Calculated properties

HSE06 + spin-orbit coupling predicts that the junction between GaAs and AlAs grown on In₀.₃Ga₀.₇As(001) has a CBO (second layer relative to the first layer) of 0.246 eV, a VBO (first layer relative to the second layer) of 0.596 eV, a theoretical energy gap of the first layer of 0.964 eV and a theoretical energy gap of the second layer of 1.81 eV. In experiments on the interface of GaAs with AlAs, the conduction band offset is 0.29 eV (AlAs's edge is the higher, 300 K) and the valence band offset is 0.44 eV (GaAs's edge is the higher, 300 K).
r2SCAN+rVV10 with HSE06 band edges gives hexagonal La(0001) on cubic CdF₂(111) (remark: this method failed a lab check: a barrier's change between two metals on one substrate) a barrier height ΦBn of 0.484 eV and a barrier height ΦBp of 4.74 eV.
r2SCAN+rVV10 with HSE06 band edges gives fcc Au(110) on cubic BaZrO₃(100), lattice match 3 (remark: this method failed a lab check: a barrier's change between two metals on one substrate) a barrier height ΦBn of 1.91 eV and a barrier height ΦBp of 2.77 eV.
r2SCAN+rVV10 with HSE06 band edges gives tetragonal TiAl(101) on cubic BAs(111)A, lattice match 3 (remark: this method failed a lab check: a barrier's change between two metals on one substrate) a barrier height ΦBn of 1.09 eV and a barrier height ΦBp of 0.663 eV.
r2SCAN+rVV10 gives P6/mmm BaAg5(10-10) on Fm-3m NaCl(100) (remark: this method failed a lab check: work of separation) an interface separation energy of 0.375 J/m^2.
r2SCAN+rVV10 predicts that Fm-3m Li2Te(111) on P21/m PbTi3O7(001) has an interface separation energy of 0.723 J/m^2, a shortest film–substrate distance of 1.86 angstrom and an interfacial dipole of 0.0933 eV.
r2SCAN+rVV10 with HSE06 band edges gives trigonal SnS₂(0001) on orthorhombic Y₃TaO₇(110) a VBO (film relative to the substrate) of -0.298 eV and a CBO (film relative to the substrate) of -3.08 eV.
LDA against the same mixture relaxed again predicts that Co₃Si₅P (space group P3̄m1) (compare: mixture) has a LDA decomposition energy (compound minus competing-phase mixture) of 36 meV atom⁻¹.